{"formula": "Ni₇PdGeSi₇", "sg": "No. 6", "xc": "hybrid DFT (HSE06)", "density of states within about 0.4 eV of the Fermi level [states/eV per atom]": 0.212}